Computed values

Compound, Space group, Theory, Result
triclinic AgRhF6, P-1, DFT (r2SCAN), average Bader volume of Ag 15.8 Å3; average Bader volume of Rh 10.2 Å3; average Bader volume of F 13.7 Å3
C22H32N4O4, P-1, r2SCAN+rVV10, average Bader volume of C 9.1 Å3; average Bader volume of H 5.6 Å3; average Bader volume of O 16.8 Å3; average Bader volume of N 14.0 Å3
BaRuSi, Cmcm, r2SCAN+rVV10, average Bader volume of Ba 39.5 Å3; average Bader volume of Ru 20.5 Å3; average Bader volume of Si 27.1 Å3
Sc2CoGa2, C2/m, DFT (r2SCAN), average Bader volume of Sc 11.9 Å3; average Bader volume of Co 18.5 Å3; average Bader volume of Ga 22.3 Å3